DFT results

[GGA-PBEsol] Cu₄Zn₄AsP₃ (P4̄3m) (remark: doubtful: it includes the strain energy of another functional's geometry): formation energy = 0.0 eV atom⁻¹
[GGA-PBEsol] mercury manganese sulfide (HgMnS₂) (R3m) (remark: not the ground state): ρ = 5.736 g/cm³, mean NN distance = 2.415 angstrom, lattice parameter a = 4.046 angstrom, unit cell dimension c = 19.59 angstrom, mean Hg-site bond distance (CN = 4) = 2.536 angstrom
[GGA-PBE] AuCuSn₈ intermetallic (C222), -0.8% uniaxial deformation along [010]: lattice parameter a = 6.568 angstrom, lattice parameter b = 11.73 angstrom, unit cell dimension c = 6.604 angstrom, ρ = 7.897 g/cm³, mean NN distance = 2.821 angstrom, distance from tin to the closest atom in its first coordination shell = 2.808 angstrom
[GGA-PBEsol] HfZrO4 (I41/a), +2.4% uniaxial strain along [001], other dimensions held: mean NN distance = 2.051 angstrom, distance from zirconium to the closest atom in its first coordination shell = 2.073 angstrom, d_max from Zr to its first coordination shell = 2.073 angstrom
[Stillinger-Weber (force field)] Cd₂Hg₂SeTe₃ (Cm), +3.38% [100]/[010] shear strain: total energy per atom referenced to zero strain = 2.028 meV per atom, tangential stress = 0.594 GPa
[GGA-PBE] Zn2ZrTiO6 (C2/m): formation energy = -2.4 eV atom⁻¹
[MACE-MPA-0 (machine-learned potential)] tantalum vanadium nitride (Ta₅V₅N₁₂) (P321): atomic volume = 10 Å³ per atom
[MEAM (force field)] FeCo4Ni3 (P-4m2): C44 = 101.0 GPa, Poisson's ratio (Hill) = 0.317, polycrystalline longitudinal sound velocity = 6.024 km/s, shear sound speed (polycrystalline) = 3.121 km/s, θD from elastic constants = 465.4 K